Computed values

compound  theory  remark  minimum adatom–Cl distance at the TS of the lowest-barrier hop [Å]  z_TS − z_top(clean) for the lowest-barrier hop [Å]  q_Bader at the saddle point of the easiest hop [e]  magnitude of the adatom's Hirshfeld spin moment at the transition state of the lowest-barrier hop [μ_B]
individual Co adatom on Co(0001) with a 25% monolayer coverage of Cl  RPBE  the added element's arrangement is assumed  2.24  0.07  0.67  2.08